DFT results

1. an O vacancy near the interface of SiO2 on the polar faces of 4H-SiC, 3.1 Å into the amorphous SiO2 from interface 1, the Si face, (0001), of 4H-SiC against SiO2, total charge +1, reaction: Si-H-Si → Si-Si + H on a nearby anion: HISS (remark: one path at one site in one model; not checked against measurements) activation energy of the forward reaction 2.60 eV, backward barrier 2.33 eV, ΔE = E_final − E_initial 0.27 eV
2. homogeneous gas reaction in which ReF6 and Al(CH3)2Cl swap ligands to yield ReClF5 and Al(CH3)2F: ωB97X-D3(BJ) molar reaction entropy ΔrS at T = 298 K and p = 1 bar 11.3 J/(mol K), zero-point vibrational energy contribution to the heat of reaction 1.1 kJ/mol
3. amorphous In-Ga oxide (In:Ga = 1:5), O atom (bonded to 3 Ga at 1.86 to 1.91 Å) (the lower in coupling of 2 such), defect-free, quenched sample 8: LAK on r2SCAN geometries (remark: such values missed their lab check; a learned potential made the glass) oxygen-17 quadrupolar coupling C_Q 4.80 MHz
4. SiGe (F-43m) with V on 3.12% of the Si sites (7.3×10²⁰ cm⁻³), ordered alloy, periodic array of neutral dopants, at the undoped r2SCAN lattice, no spin-orbit coupling: LAK on r2SCAN geometries (remark: not checked against measurements) vanadium character of the conduction band edge 14 %, difference in conduction band edge energy between spin channels (minority minus majority) 0.014 eV